DFT results

Formula & Space group & Theory & Result \\
\hline
Pd₆Ag₂Sn intermetallic & #12 & r2SCAN meta-GGA & V_zz at the Ag nucleus -1.50 ×10²¹ V/m²; asymmetry parameter η of the Ag EFG tensor 0.30; V_zz at the Sn nucleus -0.90 ×10²¹ V/m²; asymmetry parameter η of the Sn EFG tensor 0.40 \\
La₂GaSn intermetallic & #11 & r2SCAN meta-GGA & V_zz at the Ga nucleus -5.91 ×10²¹ V/m²; asymmetry parameter η of the Ga EFG tensor 0.63; magnitude of the Ga quadrupole coupling constant 24.4 MHz; frequency of the uppermost Ga NQR line 13.0 MHz; V_zz at the Sn nucleus -9.97 ×10²¹ V/m²; asymmetry parameter η of the Sn EFG tensor 0.89 \\
C12H30IN6NaO6 & R-3 & r²SCAN+rVV10 & V_zz at the I nucleus -2.92 ×10²¹ V/m²; asymmetry parameter η of the I EFG tensor 0.00; magnitude of the I quadrupole coupling constant 48.6 MHz; frequency of the uppermost I NQR line 14.6 MHz \\
Hf4C3S & P63/mmc & r2SCAN meta-GGA & V_zz at the S nucleus 3.53 ×10²¹ V/m²; asymmetry parameter η of the S EFG tensor 0.00; magnitude of the S quadrupole coupling constant 5.93 MHz; frequency of the uppermost S NQR line 2.96 MHz \\
NbAuGa₂ intermetallic & #123 & r2SCAN meta-GGA & V_zz at the Nb nucleus -0.64 ×10²¹ V/m²; asymmetry parameter η of the Nb EFG tensor 0.00; magnitude of the Nb quadrupole coupling constant 4.98 MHz; frequency of the uppermost Nb NQR line 0.830 MHz; V_zz at the Ga nucleus 9.24 ×10²¹ V/m²; asymmetry parameter η of the Ga EFG tensor 0.17 \\
PaS₂I & #59 & r²SCAN+rVV10 & V_zz at the I nucleus 12.4 ×10²¹ V/m²; asymmetry parameter η of the I EFG tensor 0.29; magnitude of the I quadrupole coupling constant 206 MHz; frequency of the uppermost I NQR line 60.9 MHz \\
Y₄ZrCu₅ intermetallic & #123 & r2SCAN meta-GGA & V_zz at the Zr nucleus 6.90 ×10²¹ V/m²; asymmetry parameter η of the Zr EFG tensor 0.00; magnitude of the Zr quadrupole coupling constant 29.4 MHz; frequency of the uppermost Zr NQR line 8.81 MHz \\
NbRh₂Cu intermetallic & #123 & r2SCAN meta-GGA & V_zz at the Cu nucleus -2.79 ×10²¹ V/m²; asymmetry parameter η of the Cu EFG tensor 0.00; magnitude of the Cu quadrupole coupling constant 14.8 MHz; frequency of the uppermost Cu NQR line 7.42 MHz \\
SrCdGa₃ intermetallic & #119 & r2SCAN meta-GGA & V_zz at the Sr nucleus 2.33 ×10²¹ V/m²; asymmetry parameter η of the Sr EFG tensor 0.00; magnitude of the Sr quadrupole coupling constant 17.2 MHz; frequency of the uppermost Sr NQR line 2.86 MHz; V_zz at the Cd nucleus -8.11 ×10²¹ V/m²; asymmetry parameter η of the Cd EFG tensor 0.00 \\
BiP3O9 & C2221 & r2SCAN meta-GGA & V_zz at the Bi nucleus -12.0 ×10²¹ V/m²; asymmetry parameter η of the Bi EFG tensor 0.96; magnitude of the Bi quadrupole coupling constant 122 MHz; frequency of the uppermost Bi NQR line 18.8 MHz \\
K₂VSe₃ (potassium vanadium selenide) & #2 & r²SCAN+rVV10 & V_zz at the V nucleus 5.22 ×10²¹ V/m²; asymmetry parameter η of the V EFG tensor 0.60; magnitude of the V quadrupole coupling constant 6.56 MHz; frequency of the uppermost V NQR line 1.35 MHz \\
LaPtAu₁₁ intermetallic & #12 & r2SCAN meta-GGA & V_zz at the La nucleus -3.13 ×10²¹ V/m²; asymmetry parameter η of the La EFG tensor 0.67; magnitude of the La quadrupole coupling constant 15.6 MHz; frequency of the uppermost La NQR line 3.19 MHz \\